Calculated properties

TiMo(010) surface (Cmmm), thickness t = 11.6 Å; DFT (LDA); DOS within ~0.2 eV of E_F: 1.135 states/eV per atom
Co2GeSi (C2/m), (100) surface, 5.8 Å film; DFT-PBEsol; DOS within ~0.2 eV of E_F: 0.785 states/eV per atom
tetragonal rutile VO2(001) surface, thickness t = 7.0 Å; vdW-DF; DOS within ~0.2 eV of E_F: 0.455 states/eV per atom; electron spin polarization in an energy window around E_F: 98.09 %; largest local magnetic moment (spin contribution): 1.026 Bohr magnetons
TiPtSi2(100) surface (Pmn21), thickness t = 4.0 Å; DFT-PBEsol; DOS within ~0.2 eV of E_F: 0.556 states/eV per atom
V2ZnAl(110) surface (P4/mmm), thickness t = 9.1 Å; DFT-PBE; DOS within ~0.2 eV of E_F: 0.800 states/eV per atom
Ag2Ni3Sn2(010) surface (Cm), thickness t = 8.0 Å; DFT (LDA); DOS within ~0.2 eV of E_F: 0.660 states/eV per atom
anti-NiAs-type NbN(10-10) surface, thickness t = 7.7 Å; DFT (LDA); DOS within ~0.2 eV of E_F: 0.478 states/eV per atom
Ba2PdO3 (Immm); DFT-PBEsol (remark: doubtful); DOS within ~0.2 eV of E_F: 0.173 states/eV per atom